Simulation summary

r²SCAN predicts that Hg_Ga in monoclinic gallia (lowest-energy configuration for each charge state) (remark: the supercell may bias an open shell's anisotropy; not checked against measurements) has a lowest eigenvalue of the elastic dipole tensor in charge state 0 (positive for lattice expansion) of 10.3 eV, a P2 (q = 0), elastic dipole tensor eigenvalue with P1 ≤ P2 ≤ P3 (positive for expansion) of 12.1 eV and a maximum eigenvalue of the elastic dipole tensor Pij for q = 0 (positive = expansive) of 17.5 eV.

DD-r²SCAN predicts that Pt on Si's site in diamond cubic Si in Fd-3m (in its lowest form at each charge) has a lowest principal elastic dipole moment at charge +1 and EF = Ev (positive sign: defect expands the lattice) of -3.9 eV, an intermediate principal value of the elastic dipole tensor (positive = expansive) for charge state +1, Fermi level at the VBM of -3.2 eV and a maximum eigenvalue of the elastic dipole tensor Pij for q = +1 and EF = E_VBM (positive = expansive) of 4.7 eV.

DD-r²SCAN gives O_i-Hf_In in IGZO in P2/m, No. 10 (cation-ordered supercell, global-minimum configuration found per charge state) (remark: not checked against measurements) a lowest principal elastic dipole moment at charge +1 and EF = Ev (positive sign: defect expands the lattice) of 5.0 eV, an intermediate principal value of the elastic dipole tensor (positive = expansive) for charge state +1, Fermi level at the VBM of 7.4 eV and a maximum eigenvalue of the elastic dipole tensor Pij for q = +1 and EF = E_VBM (positive = expansive) of 20.8 eV.

GGA-PBEsol gives Mg_i in 4H-silicon carbide (lowest-energy structure on the migration pathway) (remark: not checked against measurements) a lowest principal elastic dipole moment at charge +2 and EF = Ev (positive sign: defect expands the lattice) of 5.9 eV, an intermediate principal value of the elastic dipole tensor (positive = expansive) for charge state +2, Fermi level at the VBM of 19.1 eV and a maximum eigenvalue of the elastic dipole tensor Pij for q = +2 and EF = E_VBM (positive = expansive) of 19.1 eV.

HSE gives K_i in gallium(III) nitride (lowest-energy structure on the migration pathway) (remark: not checked against measurements) a lowest principal elastic dipole moment at charge +1 and EF = Ev (positive sign: defect expands the lattice) of 23.0 eV, an intermediate principal value of the elastic dipole tensor (positive = expansive) for charge state +1, Fermi level at the VBM of 25.0 eV and a maximum eigenvalue of the elastic dipole tensor Pij for q = +1 and EF = E_VBM (positive = expansive) of 34.8 eV.

DD-r²SCAN gives Sb on La's site in hexagonal La2O3 in P-3m1 (in its lowest form at each charge) (remark: not checked against measurements) a lowest principal elastic dipole moment at charge +2 and EF = Ev (positive sign: defect expands the lattice) of -6.9 eV, an intermediate principal value of the elastic dipole tensor (positive = expansive) for charge state +2, Fermi level at the VBM of -6.5 eV and a maximum eigenvalue of the elastic dipole tensor Pij for q = +2 and EF = E_VBM (positive = expansive) of 3.9 eV.

r²SCAN predicts that Cu_Hf in monoclinic hafnium dioxide in P21/c, No. 14 (lowest-energy configuration for each charge state) (remark: the supercell may bias an open shell's anisotropy; not checked against measurements) has a lowest principal elastic dipole moment at charge -2 and EF = Ev (positive sign: defect expands the lattice) of -0.8 eV, an intermediate principal value of the elastic dipole tensor (positive = expansive) for charge state -2, Fermi level at the VBM of 3.2 eV and a maximum eigenvalue of the elastic dipole tensor Pij for q = -2 and EF = E_VBM (positive = expansive) of 8.2 eV.

HSE predicts that C_i in aluminum nitride (lowest-energy configuration for each charge state) (remark: not checked against measurements) has a lowest principal elastic dipole moment at charge +1 and EF = Ev (positive sign: defect expands the lattice) of 12.0 eV, an intermediate principal value of the elastic dipole tensor (positive = expansive) for charge state +1, Fermi level at the VBM of 14.7 eV and a maximum eigenvalue of the elastic dipole tensor Pij for q = +1 and EF = E_VBM (positive = expansive) of 24.7 eV.

DD-r²SCAN gives Cr_Al in corundum (aluminium oxide) (lowest-energy configuration for each charge state) (remark: the supercell may bias an open shell's anisotropy; not checked against measurements) a lowest principal elastic dipole moment at charge -1 and EF = Ev (positive sign: defect expands the lattice) of 6.1 eV, an intermediate principal value of the elastic dipole tensor (positive = expansive) for charge state -1, Fermi level at the VBM of 15.9 eV and a maximum eigenvalue of the elastic dipole tensor Pij for q = -1 and EF = E_VBM (positive = expansive) of 19.4 eV.

r²SCAN gives P_i in α-calcium fluoride (lowest-energy structure on the migration pathway) (remark: a rival form or path lies close; not checked against measurements) a lowest principal elastic dipole moment at charge -1 and EF = Ev (positive sign: defect expands the lattice) of 16.5 eV, an intermediate principal value of the elastic dipole tensor (positive = expansive) for charge state -1, Fermi level at the VBM of 19.4 eV and a maximum eigenvalue of the elastic dipole tensor Pij for q = -1 and EF = E_VBM (positive = expansive) of 24.2 eV.

HSE predicts that Mn_i in bixbyite indium sesquioxide (lowest-energy structure on the migration pathway) (remark: the supercell may bias an open shell's anisotropy; not checked against measurements) has a lowest principal elastic dipole moment at charge +2 and EF = Ev (positive sign: defect expands the lattice) of 10.0 eV, an intermediate principal value of the elastic dipole tensor (positive = expansive) for charge state +2, Fermi level at the VBM of 10.0 eV and a maximum eigenvalue of the elastic dipole tensor Pij for q = +2 and EF = E_VBM (positive = expansive) of 13.3 eV.

HSE predicts that Co_Zr in m-zirconium oxide (lowest-energy configuration for each charge state) (remark: the supercell may bias an open shell's anisotropy; not checked against measurements) has a lowest eigenvalue of the elastic dipole tensor in charge state 0 (positive for lattice expansion) of -7.2 eV, a P2 (q = 0), elastic dipole tensor eigenvalue with P1 ≤ P2 ≤ P3 (positive for expansion) of -3.5 eV and a maximum eigenvalue of the elastic dipole tensor Pij for q = 0 (positive = expansive) of 1.7 eV.

DD-r²SCAN predicts that O_i-Mg_Si in beta-silicon nitride in P63/m, No. 176 (lowest-energy configuration for each charge state) (remark: not checked against measurements) has a lowest principal elastic dipole moment at charge -2 and EF = Ev (positive sign: defect expands the lattice) of 7.1 eV, an intermediate principal value of the elastic dipole tensor (positive = expansive) for charge state -2, Fermi level at the VBM of 20.9 eV and a maximum eigenvalue of the elastic dipole tensor Pij for q = -2 and EF = E_VBM (positive = expansive) of 27.8 eV.

HSE gives V_N-F_O in sinoite (disilicon dinitride oxide) (lowest-energy configuration for each charge state) (remark: the supercell may bias an open shell's anisotropy; not checked against measurements) a lowest principal elastic dipole moment at charge -1 and EF = Ev (positive sign: defect expands the lattice) of -15.9 eV, an intermediate principal value of the elastic dipole tensor (positive = expansive) for charge state -1, Fermi level at the VBM of -1.4 eV and a maximum eigenvalue of the elastic dipole tensor Pij for q = -1 and EF = E_VBM (positive = expansive) of 4.5 eV.

HSEsol predicts that V_O-B_Si in hafnon (hafnium orthosilicate) (lowest-energy configuration for each charge state) (remark: not checked against measurements) has a lowest principal elastic dipole moment at charge +1 and EF = Ev (positive sign: defect expands the lattice) of -12.5 eV, an intermediate principal value of the elastic dipole tensor (positive = expansive) for charge state +1, Fermi level at the VBM of -11.1 eV and a maximum eigenvalue of the elastic dipole tensor Pij for q = +1 and EF = E_VBM (positive = expansive) of -0.5 eV.